Computed values

Compound  System  Functional  Remark  Result
β-Si<sub>3</sub>N<sub>4</sub>(0001) with surface densities of 6.0 nm⁻² NH<sub>2</sub> and 6.0 nm⁻² NH, following replacement of 6.0 nm⁻² NH<sub>2</sub> with Cl  1.50 nm² supercell  r2SCAN+rVV10  from a provisional projection  initial-state average ICOHP of the back bonds to N left unbroken, for surface Si that gains 1 added Cl neighbours -8.21 eV; mean ICOHP of the intact Si–N back bonds after modification, for surface Si bonded to 1 added Cl -8.18 eV
AlN(10-10), with one OH on each top Al and one H on each top N, after adsorbing 6.5 HF per nm²  0.93 nm² supercell  r2SCAN+rVV10  a rebuilt layer, which a real surface needn't reach; from a provisional projection; the starting surface has a lower form  initial-state average ICOHP of the back bonds to N left unbroken, for surface Al that gains 2 added F neighbours -5.44 eV; mean ICOHP of the intact Al–N back bonds after modification, for surface Al bonded to 2 added F -4.96 eV
O/c-TaN(100) (cubic phase) with 20.8 O atoms nm⁻² adsorbed on the originally clean surface  0.77 nm² supercell  r2SCAN+rVV10  a rebuilt layer, which a real surface needn't reach; from a provisional projection; r2SCAN+rVV10's magnetism here may be an artefact; the slab may be too thin; the starting surface has a lower form  initial-state average ICOHP of the back bonds to N left unbroken, for surface Ta that gains 1 added O neighbours -3.91 eV; mean ICOHP of the intact Ta–N back bonds after modification, for surface Ta bonded to 1 added O -4.02 eV